Calculated properties

Q: What does RPBE//r2SCAN+rVV10 give for the reaction O-H* + GaEt3 → O-GaEt2* + C2H6 (first ligand exchange) on α-cristobalite SiO2(101) with 4.9 single silanols per nm² (1.63 nm² cell) (remark: r2SCAN+rVV10 missed its lab check on barriers)?
A: The activation barrier (from the adsorbed state) is 0.66 eV, the transition-state energy (relative to the separated reactants) is 0.94 eV, the reverse barrier (from the adsorbed products) is 1.67 eV and the overall barrier (largest rise from any state to a later one, desorption included) is 0.94 eV.

Task: estimate the LAK on r2SCAN geometries result for an O atom (bonded to 1 In and 3 Zn; 2.83 Å from the defect) at an O vacancy (charge 0; the missing O was bonded to 1 In, 1 Ga and 1 Zn; nearest metals Ga at 1.5 Å, In at 1.7 Å, Zn at 2.3 Å, In at 3.2 Å and Zn at 3.4 Å) in amorphous multicomponent oxide with In, Ga and Zn cations in a mole ratio of 4:2:3 (remark: such values missed their lab check; a learned potential made the glass).
Answer: quadrupole coupling C_Q of ¹⁷O -1.62 MHz

Task: estimate the optB88-vdW//r2SCAN+rVV10 result for the reaction HfCl4 → HfCl3* + Cl* at a full inhibitor layer of methanethiol (bound by MeSH → CH3S* + ½ H2; 6.3 per nm²) on Ru(0001) (clean surface) (in-plane cell area 1.57 nm²) (remark: not checked against measurements; an unconfirmed saddle).
Answer: transition-state energy (relative to the separated reactants) -0.29 eV, activation barrier (from the adsorbed state) 0.59 eV and shift of the transition-state energy by the inhibitor (inhibited less uninhibited surface, each at its best site) 1.95 eV

Task: estimate the transition-state theory on optB88-vdW//r2SCAN+rVV10 result for the reaction N-H* + Hf(MeCp)2Me(OMe) → N-Hf(MeCp)2(OMe)* + CH4 (Hf(MeCp)2Me(OMe) = methoxo(methyl)bis(methylcyclopentadienyl)hafnium) at a full inhibitor layer of acetylacetone (enol) (bound by Hacac + NH2* → C5H7O2* + NH3; 3.4 per nm²) on amorphous Si₃N₄ surface with 4.3 NH₂ nm⁻² and 4.3 NH nm⁻² (1.16 nm² supercell, gas pressure 10 Pa) (remark: not checked against measurements; from a constrained structure, not a true saddle; its edge-sharing tetrahedra may be unusually reactive; one patch of a glass that a learned potential made; the slab has a lower form; with estimated vibrations).
Answer: log10 of the rate constant of the reaction from the adsorbed state in s⁻¹ (250 °C) -64.0

Task: estimate the PBEsol on r2SCAN geometries result for vacancy-mediated migration of Co in cubic titanium carbide (TiC) in Fm-3m (substitutional on the C site, paired with V_C) (remark: not checked against measurements; a lower path may be missing; activation energies built on it missed their lab check).
Answer: migration barrier (in all three dimensions) 2.27 eV and top of the highest hop in which the guest moves (above the lowest guest-vacancy pair) 0.58 eV

Task: estimate the a mean-field microkinetic model on RPBE//rev-vdW-DF2 (worse than guessing on published processes) result for a thermal ALD recipe for Rh on Rh(111) that doses dicarbonyl(cyclopentadienyl)rhodium(I), O₂ and NH₃ in that order (doses: 10 Pa for 2 s then 100 Pa for 10 s then 100 Pa for 10 s, with 5 s purges) (remark: this model missed its lab check; the model has no sink for the precursor's carbon, so any that stays limits growth; self-limited growth; the outcome rests on a by-product's vapour pressure, which is very unsure).
Answer: net Rh growth per cycle (400 °C) 2.8 atoms/nm²

Task: estimate the RPBE result for a twofold-coordinated N with a dangling bond (bonded to two Si) near Si₃N₄/GaN interfaces on polar GaN faces (3.3 Å into the amorphous Si3N4 from interface 2, the N face, (000-1), of GaN against Si3N4, total charge 0, reaction: N-H → bare N + H on a nearby anion) (remark: one path at one site in one model; not checked against measurements).
Answer: reverse barrier 0.35 eV

Task: estimate the PBEsol at r2SCAN's lattice result for the point defect Hᵢ in gallium arsenide (GaAs) (defect charge -1, point group C3v).
Answer: bond length H-Ga (at the defect, 64-site cell, one k-point) 1.676 Å

Task: estimate the ωB97M-V/C-PCM//B3LYP-D4 result for the aqueous oxidation of the Si-H bond of Si(OSiH3)2(SiH3)-H (a cluster model of silicon's native oxide) by peracetic acid (3 further explicit waters, etchant at 1 mol/L, multistep oxidation) (remark: this method missed its lab check; the change with temperature is unreliable).
Answer: log10 of the Eyring rate per bond in s⁻¹ (80 °C, 1 mol/L of etchant) -5.9

Q: What does HISS give for Cl-decorated O vacancy near the interface of amorphous HfO₂ on amorphous InGa₃Zn₂O₈ (distance from interface 1 into the amorphous InGa₃Zn₂O₈: 0.7 Å) (remark: one site in one model; not checked against measurements)?
A: The binding energy (positive if bound) relative to a free Cl atom (Fermi level at the CBM of amorphous InGa3Zn2O8) is 3.02 eV.

Task: estimate the ωB97M-V/SMD//B3LYP-D4 with no outer waters result for [Ru(NH₂OH)₂(H₂O)₄]2+ in water (octahedral, singlet, ligand bound by 2 amine N, protonated at O on N ×2; ligand, in any protonation state: hydroxylamine).
Answer: Wiberg bond order from Ru to the ligand's amine N 0.46, lowest Wiberg bond order from Ru to water 0.24 and highest Wiberg bond order from Ru to water 0.29

Q: What does r2SCAN+rVV10//PBE0-D3(BJ) give for the gas-phase reaction Zn(C2H5)I → ZnHI + C2H4 (remark: the same calculation in ωB97M-V missed its lab check on main-group barriers)?
A: The activation enthalpy at 298 K (one step) is 191.8 kJ/mol.